Computed values

| compound | space group | theory | theoretical HOMO-LUMO energy gap ΔEHL [eV] |
|---|---|---|---|
| Cd2Hg3Zn2Te7 | Cm, monoclinic | AM05 | 0.000 |